Simulation summary

DFT-PBE gives a (110)-oriented film of Si2N2O (approximately 9 Å thick, with Sb on the outermost N sites) an E_vac − E_VBM of 4.9 eV. DFT-PBEsol gives a (100) slab of ferroelectric orthorhombic HfO2 (film 10.4 angstroms in thickness) an E_vac − E_VBM of 7.2 eV.